LiSc4Pt3(101) surface (space group I4/mmm, tetragonal) by r2SCAN => γ_surf 1.34 J m-2
Ti7AgAl24(100) surface (space group P4/mmm, tetragonal) by r2SCAN => γ_surf 1.77 J m-2
V7O13 (space group P-1), (103) surface by r2SCAN => γ_surf 0.77 J m-2
HfZrN(102) surface (space group Pmn21, orthorhombic) by r2SCAN => γ_surf 2.48 J m-2
Ho2TeS2(0001) surface (space group P-3m1, trigonal) by r2SCAN => γ_surf 0.43 J m-2
ReRu3 (space group P63/mmc), (0001) surface by r2SCAN => γ_surf 2.92 J m-2
WAl5(0001) surface (space group P6322, hexagonal) by r2SCAN => γ_surf 1.74 J m-2
Cs2ZnSnTe4(110) surface (space group I-42m, tetragonal) by r2SCAN => γ_surf 0.15 J m-2
CuAl2-type Fe2B(211) surface by RPBE => γ_surf 2.36 J m-2
Zn2NCl(110) surface (space group Pna21, orthorhombic) by r2SCAN => γ_surf 0.71 J m-2
MgMnTi2O6(01-12) surface (space group R3, rhombohedral) by r2SCAN => γ_surf 1.26 J m-2
IrCdIn(001) surface (space group Pmmm, orthorhombic) by r2SCAN => γ_surf 1.10 J m-2
W3Al(111) surface (space group Pm-3n, cubic) by r2SCAN => γ_surf 3.40 J m-2
wurtz-stannite Ag2CdSiS4(110) surface by r2SCAN+rVV10 => γ_surf 0.41 J m-2
Ti6Ge5(011) surface (space group Ibam, orthorhombic) by PBEsol => γ_surf 1.87 J m-2
TiNbAs(001) surface (space group Pnma, orthorhombic) by r2SCAN => γ_surf 1.77 J m-2